DFT results

1. tetragonal Ca4InBi (P4/mmm): DFT-r2SCAN interband ε2 (0.5 eV) 5.7, interband ε2 (0.75 eV) 5.6, interband ε2 (1 eV) 7.1, interband ε2 (1.25 eV) 9.2, interband ε2 (1.5 eV) 10, interband ε2 (2 eV) 9.0